Calculated properties

dissociation of aqueous C$_{2}$H$_{6}$NO$_{2}$⁺ into H⁺ and C$_{2}$H$_{5}$NO$_{2}$, ligand, in any protonation state: acetohydroxamate
functional: ωB97M-V/SMD//B3LYP-D4 with no outer waters and a literature proton hydration energy
remark: this method missed its lab check; the method's mean absolute error on like measurements is 3.0 log units
pKa at 25 °C: -6.3
standard Gibbs energy of reaction at 25 °C: -36.0 kJ/mol

[Fe(C$_{3}$H$_{4}$N$_{2}$)(H$_{2}$O)$_{5}$]2+ = [Fe(C$_{3}$H$_{4}$N$_{2}$)(OH)(H$_{2}$O)$_{4}$]+ + H+ (aqueous), ligand, in any protonation state: imidazole
functional: ωB97M-V/SMD//B3LYP-D4 with no outer waters and a literature proton hydration energy
remark: this method missed its lab check; the method's mean absolute error on like measurements is 4.1 log units
pKa at 25 °C: 8.7
standard Gibbs energy of reaction at 25 °C: 49.6 kJ/mol

the aqueous equilibrium [Ga(C3H3O4)(H2O)5]²⁺ ⇌ [Ga(C3H2O4)(H2O)4]⁺ + H2O + H⁺, ligand, in any protonation state: malonate
functional: ωB97M-V/SMD//B3LYP-D4 with 12 explicit outer waters
remark: this method missed its lab check; the method's mean absolute error on like measurements is 1.6 log units
pKa at 25 °C: -3.2
standard Gibbs energy of reaction at 25 °C: -18.2 kJ/mol

the aqueous equilibrium [FeF(H2O)5]⁺ ⇌ [FeF(OH)(H2O)4] + H⁺
functional: r2SCAN-D4/SMD//B3LYP-D4 with no outer waters and a literature proton hydration energy
remark: the same calculation in ωB97M-V/SMD missed its lab check; the method's mean absolute error on like measurements is 4.0 log units
pKa at 25 °C: 10.5

ionization of neutral Zn(C$_{6}$H$_{4}$O$_{2}$)(H$_{2}$O)$_{4}$ in water yielding the Zn(C$_{6}$H$_{4}$O$_{2}$)(OH)(H$_{2}$O)⁻ anion, H⁺ and 2 H$_{2}$O, ligand, in any protonation state: catecholate
functional: r2SCAN-D4/SMD//B3LYP-D4 with no outer waters and a literature proton hydration energy
remark: the same calculation in ωB97M-V/SMD missed its lab check; the method's mean absolute error on like measurements is 4.0 log units
pKa at 25 °C: 8.4

aqueous equilibrium [LaF4(H2O)3]⁻ ⇌ [LaF4(OH)(H2O)]²⁻ + H2O + H⁺
functional: r2SCAN-D4/SMD//B3LYP-D4 with 12 explicit outer waters
remark: the same calculation in ωB97M-V/SMD missed its lab check; the method's mean absolute error on like measurements is 2.6 log units
pKa at 25 °C: 16.4

the aqueous equilibrium [V(OH)(H2O)5]²⁺ ⇌ [V(OH)2(H2O)4]⁺ + H⁺
functional: ωB97M-V/SMD//B3LYP-D4 with 12 explicit outer waters
remark: this method missed its lab check; the method's mean absolute error on like measurements is 1.6 log units
pKa at 25 °C: 3.7
standard Gibbs energy of reaction at 25 °C: 21.2 kJ/mol

reaction [WO$_{2}$(C$_{3}$H$_{3}$O$_{4}$)(OH)(H$_{2}$O)](aq) ⇌ [WO$_{2}$(C$_{3}$H$_{2}$O$_{4}$)(OH)(H$_{2}$O)]⁻(aq) + H⁺(aq), ligand, in any protonation state: malonate
functional: ωB97M-V/SMD//B3LYP-D4 with 12 explicit outer waters
remark: this method missed its lab check; the method's mean absolute error on like measurements is 1.6 log units
pKa at 25 °C: -1.3
standard Gibbs energy of reaction at 25 °C: -7.2 kJ/mol

the aqueous equilibrium [Cu(H2PO4)(H2O)5]⁺ ⇌ [Cu(HPO4)(H2O)4] + H2O + H⁺, ligand, in any protonation state: phosphate
functional: ωB97M-V/C-PCM//B3LYP-D4 with no outer waters and a literature proton hydration energy
remark: the same calculation in ωB97M-V/SMD missed its lab check
pKa at 25 °C: 3.0

the aqueous equilibrium [In(C2H8N2)(H2O)4]³⁺ ⇌ [In(C2H8N2)(OH)(H2O)3]²⁺ + H⁺, ligand, in any protonation state: ethylenediamine
functional: DLPNO-CCSD(T)/CBS//B3LYP-D4 plus ωB97M-V/SMD solvation with no outer waters and a literature proton hydration energy
remark: the same calculation in ωB97M-V/SMD missed its lab check; the method's mean absolute error on like measurements is 4.4 log units
pKa at 25 °C: 0.4

the aqueous equilibrium C2H3N3 ⇌ C2H2N3⁻ + H⁺, ligand, in any protonation state: 1,2,3-triazole
functional: ωB97M-V/SMD//B3LYP-D4 with no outer waters and a literature proton hydration energy
remark: this method missed its lab check; the method's mean absolute error on like measurements is 3.0 log units
pKa at 25 °C: 11.6
standard Gibbs energy of reaction at 25 °C: 66.4 kJ/mol

[Ga(C$_{6}$H$_{5}$O$_{2}$)(H$_{2}$O)$_{4}$]2+ = [Ga(C$_{6}$H$_{4}$O$_{2}$)(H$_{2}$O)$_{4}$]+ + H+ (aqueous), ligand, in any protonation state: catecholate
functional: ωB97M-V/SMD//B3LYP-D4 with 12 explicit outer waters
remark: this method missed its lab check; the method's mean absolute error on like measurements is 1.6 log units
pKa at 25 °C: -1.7
standard Gibbs energy of reaction at 25 °C: -9.6 kJ/mol

[Cr(HO$_{2}$)(H$_{2}$O)$_{5}$]2+ = [Cr(HO$_{2}$)(OH)(H$_{2}$O)$_{4}$]+ + H+ (aqueous), ligand, in any protonation state: peroxide
functional: ωB97M-V/SMD//B3LYP-D4 with no outer waters and a literature proton hydration energy
remark: this method missed its lab check; the method's mean absolute error on like measurements is 4.1 log units
pKa at 25 °C: -0.6
standard Gibbs energy of reaction at 25 °C: -3.4 kJ/mol

reaction [RuF(OH)$_{3}$(H$_{2}$O)$_{2}$](aq) ⇌ [RuF(OH)$_{4}$(H$_{2}$O)]⁻(aq) + H⁺(aq)
functional: r2SCAN-D4/SMD//B3LYP-D4 with 12 explicit outer waters
remark: the same calculation in ωB97M-V/SMD missed its lab check; the method's mean absolute error on like measurements is 2.6 log units; a structure keeps a stray imaginary mode
pKa at 25 °C: 3.2

the aqueous equilibrium [TeO(HO2)(OH)4]⁻ ⇌ [TeO2(HO2)(OH)3]²⁻ + H⁺, ligand, in any protonation state: peroxide
functional: ωB97M-V/SMD//B3LYP-D4 with 12 explicit outer waters
remark: this method missed its lab check; the method's mean absolute error on like measurements is 1.6 log units
pKa at 25 °C: 10.0
standard Gibbs energy of reaction at 25 °C: 57.3 kJ/mol

loss of H⁺ from [Mn(H$_{2}$PO$_{4}$)(H$_{2}$O)$_{5}$]⁺ to give [Mn(HPO$_{4}$)(H$_{2}$O)$_{5}$] in water, ligand, in any protonation state: phosphate
functional: ωB97M-V/SMD//B3LYP-D4 with 12 explicit outer waters
remark: this method missed its lab check; the method's mean absolute error on like measurements is 1.6 log units
pKa at 25 °C: 4.2
standard Gibbs energy of reaction at 25 °C: 24.2 kJ/mol